Computed values

cubic BAs in F-43m, As on B's site, in its lowest form at each charge | hybrid DFT (HSE06) (remark: not checked against measurements) | (+1/0) defect level above the top of the valence band: 1.27 eV | rate of change with pressure of ET − EV for the (+1/0) level: 1 meV/GPa | pressure coefficient of the energy separation from the (+1/0) level up to the CBM: -8 meV/GPa
ordered In0.75Al0.25As in P-43m, No. 215, ruthenium atom occupying an aluminum lattice site (Ru(Al)), an ordered alloy | hybrid DFT (HSE06) (remark: spin-orbit coupling matters here, and is left out; less sure for a partly filled d or f shell) | (+1/0) defect level above the top of the valence band: 0.74 eV | (+1/0) defect level below the bottom of the conduction band: 0.30 eV
HfO2 in Pca21, C on Hf's site | r2SCAN with HSE06 band edges (remark: the carriers may be the host's own; a charge may not be stable; the host's gap may be too narrow; the carriers probably lie mostly on the host's atoms) | (+4/+3) defect level above the top of the valence band: 0.39 eV | (+4/+3) defect level below the bottom of the conduction band: 5.70 eV
diamond cubic elemental silicon, indium–boron complex (In(Si)–B(Si)), net spin 0 μB at charge 0 and 1 μB at charge -1 | HISS (remark: the spin is unsure; this method missed its lab check) | (0/-1) defect level above the top of the valence band: 0.37 eV | (0/-1) defect level below the bottom of the conduction band: 1.05 eV
4H-carborundum, beryllium atom occupying a silicon lattice site (Be(Si)), on the hexagonal site of Si, net spin 2 μB at charge 0 and 1 μB at charge -1 | hybrid DFT (HSE06) (remark: the spin is unsure) | (0/-1) defect level above the top of the valence band: 0.35 eV | (0/-1) defect level below the bottom of the conduction band: 2.79 eV; vs observed: SiC (6H, P63mc): defect level above the valence band 320 meV (for Be, acceptor); SiC (phase not stated): defect level above the valence band 0.42 eV (for Be, acceptor, simplified-model analysis, Hall measurements)
quartz (silicon(IV) oxide) in P3221, No. 154, interstitial silicon (Si(i)), net spin 1 μB at charge +3 and 0 μB at charge +2 | DD-r2SCAN (remark: one charge is never the lowest (negative U); an unsure charge correction) | (+3/+2) defect level above the top of the valence band: 3.15 eV | (+3/+2) defect level below the bottom of the conduction band: 7.43 eV
zinc-blende aluminium arsenide in F-43m, No. 216, germanium atom occupying an aluminum lattice site (Ge(Al)), in its lowest form at each charge | hybrid DFT (HSE06) (remark: not checked against measurements) | (+1/0) defect level above the top of the valence band: 1.85 eV | rate of change with pressure of ET − EV for the (+1/0) level: 32 meV/GPa | pressure coefficient of the energy separation from the (+1/0) level up to the CBM: -54 meV/GPa
wurtzite AlN in P63mc, C on N's site, net spin 0 μB at charge +3 and 1 μB at charge +2 | hybrid DFT (HSE06) (remark: one charge is never the lowest (negative U); the spin is unsure) | (+3/+2) defect level above the top of the valence band: 0.47 eV | (+3/+2) defect level below the bottom of the conduction band: 5.12 eV
bixbyite diindium trioxide in Ia-3, No. 206, interstitial oxygen (O(i)), net spin 1 μB at charge +1 and 0 μB at charge 0 | HISS (remark: this method missed its lab check) | (+1/0) defect level above the top of the valence band: 1.45 eV | (+1/0) defect level below the bottom of the conduction band: 2.10 eV
hexagonal boron nitride, chlorine interstitial defect (Cl(i)) | G0W0@r2SCAN + r2SCAN+rVV10 relaxation energies (remark: a lower state may be missing; the host's gap may be too narrow; not converged with the cell's size; not checked against measurements) | (+1/0) defect level above the top of the valence band: 1.41 eV | (0/-1) defect level above the top of the valence band: 2.06 eV
cubic yttrium sesquioxide in Ia-3, No. 206, tantalum interstitial defect (Ta(i)) | DD-RSH-CAM (remark: a lower state may be missing; spin-orbit coupling matters here, and is left out; less sure for a partly filled d or f shell; an unsure finite-size correction; the host's gap may be too wide; this method missed its lab check) | (+5/+3) defect level above the top of the valence band: 3.93 eV | (+5/+3) defect level below the bottom of the conduction band: 3.15 eV
zinc-blende Si0.5Ge0.5, antimony–phosphorus complex (Sb(Si)–P(Ge)), an ordered alloy, in its lowest form at each charge | DD-r2SCAN (remark: not checked against measurements) | (+1/0) defect level above the top of the valence band: 0.60 eV | rate of change with pressure of ET − EV for the (+1/0) level: -5 meV/GPa | pressure coefficient of the energy separation from the (+1/0) level up to the CBM: -12 meV/GPa
alpha-quartz germanium(IV) oxide, aluminum atom occupying a germanium lattice site (Al(Ge)) | DD-RSH-CAM (remark: the host's gap may be too wide; this method missed its lab check) | (0/-1) defect level above the top of the valence band: 3.50 eV | (0/-1) defect level below the bottom of the conduction band: 5.17 eV
rutile TiO2 in P42/mnm, Bi on Ti's site | DD-RSH-CAM (remark: spin-orbit coupling matters here, and is left out; this method missed its lab check) | (+1/-1) defect level above the top of the valence band: 2.36 eV | (+1/-1) defect level below the bottom of the conduction band: 1.72 eV
α-aluminum(III) oxide, arsenic atom occupying an oxygen lattice site (As(O)) | r2SCAN with HSE06 band edges (remark: an unsure finite-size correction; the host's gap may be too narrow; this method missed its lab check) | (+5/+3) defect level above the top of the valence band: 2.70 eV | (+5/+3) defect level below the bottom of the conduction band: 5.41 eV | (+3/+1) defect level above the top of the valence band: 3.49 eV | (+3/+1) defect level below the bottom of the conduction band: 4.62 eV
wurtzite GaN in P63mc, interstitial Ru, net spin 1 μB at charge +1 and 0 μB at charge 0, in a metastable form at charge 0 | HISS (remark: one charge is never the lowest (negative U); this method missed its lab check) | (+1/0) defect level above the top of the valence band: 3.81 eV | (+1/0) defect level below the bottom of the conduction band: 0.25 eV
free-standing 2H-phase WSe2 monolayer with one Se atom replaced by NO | hybrid DFT (HSE06) (remark: such values missed their lab check) | (0/-1) defect level above the top of the valence band: 1.16 eV | (0/-1) defect level below the bottom of the conduction band: 0.91 eV | (0/-1) charge transition level relative to the vacuum level: -4.31 eV
rhombohedral BaTiO3 in R3m, Ga on Ti's site | DD-RSH-CAM (remark: a charge may not be stable; the carriers may be the host's own; this method missed its lab check) | (+1/0) defect level above the top of the valence band: 1.29 eV | (+1/0) defect level below the bottom of the conduction band: 4.02 eV
alpha-AlF3 in R-3c, H on F's site | hybrid DFT (HSE06) (remark: the host's gap may be too narrow) | (+2/0) defect level above the top of the valence band: 4.47 eV | (+2/0) defect level below the bottom of the conduction band: 6.07 eV
beta-moly disilicide, tantalum interstitial defect (Ta(i)) | r2SCAN with HSE06 band edges (remark: an unsure finite-size correction; a lower state may be missing; the guest may have taken a host atom's site; spin-orbit coupling matters here, and is left out; less sure for a partly filled d or f shell; this method missed its lab check) | (+1/-1) defect level above the top of the valence band: 0.30 eV | (+1/-1) defect level below the bottom of the conduction band: 0.23 eV
InGaZnO4 (indium gallium zinc oxide) in P2/m, No. 10, vacancy–zinc complex (V(O)–Zn(Ga)), with its cations ordered, on the O site with 2 Ga + 2 Zn neighbours at a mean 1.99 Å, net spin 1 μB at charge 0 and 0 μB at charge -1 | DD-r2SCAN (remark: one charge is never the lowest (negative U)) | (0/-1) defect level above the top of the valence band: 3.56 eV | (0/-1) defect level below the bottom of the conduction band: 0.52 eV
molybdenite (moly disulfide) in P63/mmc, No. 194, nickel atom occupying a molybdenum lattice site (Ni(Mo)) | r2SCAN+rVV10 with HSE06 band edges (remark: less sure for a partly filled d or f shell; a lower state may be missing; this method missed its lab check) | (0/-1) defect level above the top of the valence band: 0.61 eV | (0/-1) defect level below the bottom of the conduction band: 0.87 eV
wurtzite cadmium(II) selenide in P63mc, No. 186, gallium atom occupying a cadmium lattice site (Ga(Cd)) | DD-RSH-CAM + a hydrogenic model with r2SCAN's band mass (remark: spin-orbit coupling matters here, and is left out; this method missed its lab check) | (+1/0) defect level above the top of the valence band: 2.09 eV | (+1/0) defect level below the bottom of the conduction band: 0.02 eV
ferroelectric lithium metaniobate, ruthenium atom occupying a niobium lattice site (Ru(Nb)) | hybrid DFT (HSE06) (remark: less sure for a partly filled d or f shell; the host's gap is unsure) | (+3/+2) defect level above the top of the valence band: 0.82 eV | (+3/+2) defect level below the bottom of the conduction band: 4.41 eV | (+2/+1) defect level above the top of the valence band: 1.16 eV | (+2/+1) defect level below the bottom of the conduction band: 4.07 eV | (+1/0) defect level above the top of the valence band: 1.48 eV | (+1/0) defect level below the bottom of the conduction band: 3.75 eV